Formula; Space group; System; Theory; Calculated electronic band gap [eV]
Cu2CdSiSTe2Se; Cm; shear strain of +3.6% between the [100] and [010] directions; r²SCAN+SOC; 0.58
GaAlB2N4; Pm; -; DFT (PBEsol); 3.76